Calculated properties

Calculations on the reaction MoCl4* → MoCl3* + Cl* on Mo(110) precovered with 14.3 Al per nm² (1.12 nm² cell) with optB88-vdW//rev-vdW-DF2 (remark: the same calculation in rev-vdW-DF2 missed its lab check on clean surfaces' barriers; further bonds break past the saddle) yield an energy of the transition state relative to the gas-phase reactant of -3.14 eV and an energy of the transition state less that on the clean surface, both relative to the gas of 2.34 eV.